Computed values

* diffusion of the pair of substitutional Ru and a vacancy on Al sites along the Σ5 (210)[001] symmetric tilt grain boundary in L12 Al3Sc: r2SCAN (remark: not checked against measurements) energy of the defect at the boundary minus that of the same defect in bulk Al3Sc -1.89 eV